Formula  System  Method  Remark  Increase in s-electron count within the atomic sphere relative to the same atom without the defect
amorphous Ga-Zn-O with Ga:Zn = 1:2  Zn atom (with a share of the trapped electrons; neighbours O at 1.93, 1.95 and 2.47 Å; nearest metal Zn at 2.51 Å; 1.41 Å from the defect) at an O vacancy (charge 0; the missing O was bonded to 1 Ga and 3 Zn; nearest metals Zn at 1.4 Å, Zn at 1.8 Å, Zn at 1.8 Å, Ga at 3.2 Å and Zn at 3.2 Å)  r²SCAN  a learned potential made the glass; includes a lasting rearrangement of the glass  0.09
amorphous In-Zn-O with In:Zn = 2:1  Zn atom (with a share of the trapped electrons; neighbours O at 1.96, 1.98 and 2.07 Å; nearest metal In at 2.62 Å; 3.88 Å from the defect) at interstitial H (charge -1; as a hydroxyl; nearest metals Zn at 2.5 Å, In at 2.6 Å, In at 2.6 Å, Zn at 2.7 Å and In at 2.9 Å)  r²SCAN  a learned potential made the glass; it may ionize in a larger cell; metals trap two of the electrons, and in HSE06 such forms are almost never as stable as charge +1; includes a lasting rearrangement of the glass  0.06
amorphous In2O3  In atom (with a share of the trapped electrons; neighbours O at 2.12, 2.19, 2.26, 2.36 and 2.52 Å; nearest metal In at 3.26 Å; 2.86 Å from the defect) at interstitial H (charge -1; as a hydroxyl; nearest metals In at 2.5 Å, In at 2.7 Å, In at 2.9 Å, In at 2.9 Å and In at 3.1 Å)  r²SCAN  a learned potential made the glass; the structure isn't a minimum in HSE06; it may ionize in a larger cell; metals trap two of the electrons, and in HSE06 such forms are almost never as stable as charge +1  0.08
amorphous In-Zn-O with In:Zn = 1:5  In atom (with a share of the trapped electrons; neighbours O at 2.13, 2.20, 2.24, 2.39 and 2.42 Å; nearest metal Zn at 2.60 Å; 3.0 Å from the defect) at interstitial H (charge -1; as a hydroxyl; nearest metals Zn at 2.5 Å, Zn at 2.5 Å, Zn at 2.6 Å, Zn at 2.7 Å and In at 2.9 Å)  r²SCAN  a learned potential made the glass; it may ionize in a larger cell; metals trap two of the electrons, and in HSE06 such forms are almost never as stable as charge +1; includes a lasting rearrangement of the glass  0.10
amorphous multicomponent oxide with In, Ga and Zn cations in a mole ratio of 3:1:2  In atom (with a share of the trapped electrons; neighbours O at 2.15, 2.16, 2.22 and 2.22 Å; nearest metal In at 2.73 Å; 2.15 Å from the defect) at an O vacancy holding one H (charge -1; as H on metal; the missing O was bonded to 3 In and 1 Ga; nearest metals In at 2.0 Å, Ga at 2.1 Å, In at 2.2 Å, In at 2.2 Å and Zn at 3.3 Å)  r²SCAN  a learned potential made the glass; it may ionize in a larger cell; metals trap two of the electrons, and in HSE06 such forms are almost never as stable as charge +1  0.12
amorphous Ga-Zn-O with Ga:Zn = 1:1  Ga atom (with a share of the trapped electrons; neighbours O at 1.87, 1.90 and 1.92 Å; nearest metal Zn at 2.32 Å; 4.51 Å from the defect) at interstitial H (charge -1; as a hydroxyl; nearest metals Zn at 2.3 Å, Zn at 2.4 Å, Ga at 2.6 Å, Zn at 2.9 Å and Ga at 2.9 Å)  r²SCAN  a learned potential made the glass; metals trap two of the electrons; includes a lasting rearrangement of the glass  0.12
amorphous Ga-Zn-O with Ga:Zn = 5:1  Ga atom (with a share of the trapped electrons; neighbours O at 1.90, 1.93 and 1.95 Å; nearest metal Ga at 2.41 Å; 3.92 Å from the defect) at interstitial H (charge -1; as a hydroxyl; nearest metals Zn at 2.5 Å, Ga at 2.5 Å, Ga at 2.6 Å, Ga at 2.6 Å and Ga at 2.8 Å)  r²SCAN  a learned potential made the glass; metals trap two of the electrons  0.10
amorphous multicomponent oxide with In, Ga and Zn cations in a mole ratio of 2:1:2  Ga atom (with a share of the trapped electrons; neighbours O at 1.92, 1.94 and 2.01 Å; nearest metal Zn at 2.49 Å; 1.58 Å from the defect) at an O vacancy (charge 0; the missing O was bonded to 2 In, 1 Ga and 1 Zn; nearest metals Zn at 1.5 Å, Ga at 1.6 Å, In at 2.7 Å, In at 2.7 Å and Zn at 3.2 Å)  r²SCAN  a learned potential made the glass  0.10
amorphous Ga-Zn-O with Ga:Zn = 1:5  Zn atom (with a share of the trapped electrons; neighbours O at 1.92 and 2.15 Å; nearest metal Zn at 2.45 Å; 2.73 Å from the defect) at interstitial H (charge -1; as a hydroxyl; nearest metals Ga at 2.4 Å, Zn at 2.6 Å, Zn at 2.7 Å, Zn at 2.8 Å and Zn at 2.8 Å)  r²SCAN  a learned potential made the glass; metals trap two of the electrons, and in HSE06 such forms are almost never as stable as charge +1; includes a lasting rearrangement of the glass  0.15
amorphous In-Zn oxide (In:Zn = 5:1)  In atom (with a share of the trapped electrons; neighbours O at 2.06, 2.11, 2.20 and 2.21 Å; nearest metal Zn at 3.06 Å; 2.06 Å from the defect) at an O vacancy (charge 0; the missing O was bonded to 3 In and 1 Zn; nearest metals In at 2.1 Å, Zn at 2.1 Å, In at 2.1 Å, In at 2.4 Å and In at 3.8 Å)  r²SCAN  a learned potential made the glass; it may ionize in a larger cell  0.10
amorphous multicomponent oxide with In, Ga and Zn cations in a mole ratio of 1:3:2  In atom (with a share of the trapped electrons; neighbours O at 2.15, 2.16 and 2.35 Å; nearest metal Ga at 2.74 Å; 1.79 Å from the defect) at an O vacancy (charge 0; the missing O was bonded to 1 In and 2 Ga; nearest metals Ga at 1.8 Å, In at 1.8 Å, Ga at 2.8 Å, Ga at 3.3 Å and Zn at 3.3 Å)  r²SCAN  a learned potential made the glass  0.23
amorphous multicomponent oxide with In, Ga and Zn cations in a mole ratio of 1:1:4  Zn atom (with a share of the trapped electrons; neighbours O at 2.03, 2.06 and 2.06 Å; nearest metal Zn at 2.45 Å; 2.31 Å from the defect) at interstitial H (charge -1; as a hydroxyl; nearest metals Zn at 2.3 Å, Zn at 2.5 Å, Zn at 2.5 Å, Zn at 2.6 Å and Zn at 2.9 Å)  r²SCAN  a learned potential made the glass; metals trap two of the electrons, and in HSE06 such forms are almost never as stable as charge +1; includes a lasting rearrangement of the glass  0.08
amorphous multicomponent oxide with In, Ga and Zn cations in a mole ratio of 10:1:1  In atom (with a share of the trapped electrons; neighbours O at 2.07, 2.14, 2.15 and 2.15 Å; nearest metal In at 2.95 Å; 4.33 Å from the defect) at interstitial H (charge -1; as a hydroxyl; nearest metals In at 2.4 Å, In at 2.5 Å, In at 2.7 Å, In at 2.9 Å and Ga at 3.2 Å)  r²SCAN  a learned potential made the glass; it may ionize in a larger cell; metals trap two of the electrons, and in HSE06 such forms are almost never as stable as charge +1; includes a lasting rearrangement of the glass  0.05
amorphous multicomponent oxide with In, Ga and Zn cations in a mole ratio of 4:1:1  In atom (with a share of the trapped electrons; neighbours O at 2.18, 2.19, 2.23 and 2.56 Å; nearest metal In at 2.95 Å; 1.73 Å from the defect) at an O vacancy with one H 3.5 Å away (charge -1; as H on metal; the missing O was bonded to 2 In and 1 Ga; the metals nearest to the vacant site are In at 1.7 Å, In at 1.8 Å, In at 2.1 Å, In at 3.0 Å and In at 3.6 Å)  r²SCAN  a learned potential made the glass; it may ionize in a larger cell; metals trap two of the electrons, and in HSE06 such forms are almost never as stable as charge +1  0.18
amorphous In-Zn-O with In:Zn = 1:2  In atom (with a share of the trapped electrons; neighbours O at 2.14, 2.20, 2.22, 2.30 and 2.53 Å; nearest metal In at 2.93 Å; 2.17 Å from the defect) at an O vacancy holding one H (charge -1; as H on metal; the missing O was bonded to 2 In and 2 Zn; nearest metals In at 1.9 Å, Zn at 2.1 Å, Zn at 2.1 Å, In at 2.2 Å and Zn at 3.5 Å)  r²SCAN  a learned potential made the glass; it may ionize in a larger cell; metals trap two of the electrons, and in HSE06 such forms are almost never as stable as charge +1  0.11
low-density non-crystalline InGaZnO4 (mass density 5.24 g/cm³)  Ga atom (with a share of the trapped electrons; neighbours O at 1.87, 1.89 and 1.92 Å; nearest metal Zn at 2.35 Å; 3.46 Å from the defect) at interstitial H (charge -1; as a hydroxyl; nearest metals Zn at 2.6 Å, In at 2.7 Å, Ga at 3.4 Å, Ga at 3.5 Å and Zn at 3.6 Å)  r²SCAN  a learned potential made the glass; metals trap two of the electrons, and in HSE06 such forms are almost never as stable as charge +1; includes a lasting rearrangement of the glass  0.10
amorphous In-Ga-Zn oxide (In:Ga:Zn = 3:2:1)  In atom (with a share of the trapped electrons; neighbours O at 2.15, 2.24 and 2.32 Å; nearest metal Ga at 2.67 Å; 4.01 Å from the defect) at interstitial H (charge -1; as a hydroxyl; nearest metals Ga at 2.4 Å, In at 2.7 Å, Ga at 2.8 Å, Ga at 3.0 Å and Ga at 3.0 Å)  r²SCAN  a learned potential made the glass; metals trap two of the electrons, and in HSE06 such forms are almost never as stable as charge +1  0.26
amorphous multicomponent oxide with In, Ga and Zn cations in a mole ratio of 5:1:6  Zn atom (with a share of the trapped electrons; neighbours O at 1.92, 2.03 and 2.11 Å; nearest metal In at 2.56 Å; 1.76 Å from the defect) at an O vacancy with one H 3.7 Å away (charge -1; as H on metal; the missing O was bonded to 2 In and 2 Zn; the metals nearest to the vacant site are Zn at 1.8 Å, In at 2.0 Å, Zn at 2.3 Å, In at 2.7 Å and In at 3.4 Å)  r²SCAN  a learned potential made the glass; it may ionize in a larger cell; metals trap two of the electrons, and in HSE06 such forms are almost never as stable as charge +1  0.08
amorphous Ga-Zn-O with Ga:Zn = 2:1  Zn atom (with a share of the trapped electrons; neighbours O at 2.04, 2.05 and 2.07 Å; nearest metal Ga at 2.42 Å; 5.19 Å from the defect) at interstitial H (charge -1; as a hydroxyl; nearest metals Ga at 2.4 Å, Ga at 2.6 Å, Ga at 2.8 Å, Ga at 2.9 Å and Ga at 3.1 Å)  r²SCAN  a learned potential made the glass; metals trap two of the electrons  0.07
amorphous In-Ga oxide (In:Ga = 3:1)  In atom (with a share of the trapped electrons; neighbours O at 2.15, 2.24, 2.29 and 2.29 Å; nearest metal In at 2.88 Å; 2.81 Å from the defect) at interstitial H (charge -1; as a hydroxyl; nearest metals In at 2.5 Å, Ga at 2.7 Å, In at 2.8 Å, In at 2.8 Å and In at 3.1 Å)  r²SCAN  a learned potential made the glass; metals trap two of the electrons, and in HSE06 such forms are almost never as stable as charge +1  0.13
amorphous In-Ga oxide (In:Ga = 2:1)  In atom (with a share of the trapped electrons; neighbours O at 2.10, 2.21, 2.24, 2.29 and 2.37 Å; nearest metal Ga at 3.10 Å; 2.06 Å from the defect) at an O vacancy (charge 0; the missing O was bonded to 2 In and 1 Ga; nearest metals In at 1.9 Å, In at 2.1 Å, Ga at 2.2 Å, In at 3.6 Å and In at 3.6 Å)  r²SCAN  a learned potential made the glass; it may ionize in a larger cell  0.07
amorphous In-Ga-O with In:Ga = 1:5  Ga atom (with a share of the trapped electrons; neighbours O at 1.90, 2.07 and 2.23 Å; nearest metal Ga at 2.99 Å; 1.5 Å from the defect) at an O vacancy (charge 0; the missing O was bonded to 3 Ga; nearest metals Ga at 1.5 Å, Ga at 2.0 Å, Ga at 2.1 Å, In at 3.5 Å and Ga at 3.7 Å)  r²SCAN  a learned potential made the glass  0.22
amorphous multicomponent oxide with In, Ga and Zn cations in a mole ratio of 1:2:1  In atom (with a share of the trapped electrons; neighbours O at 2.07, 2.16 and 2.23 Å; nearest metal Ga at 2.64 Å; 1.25 Å from the defect) at an O vacancy (charge 0; the missing O was bonded to 1 In, 1 Ga and 1 Zn; nearest metals In at 1.3 Å, Ga at 1.7 Å, Zn at 3.2 Å, In at 3.4 Å and Zn at 3.5 Å)  r²SCAN  a learned potential made the glass; includes a lasting rearrangement of the glass  0.18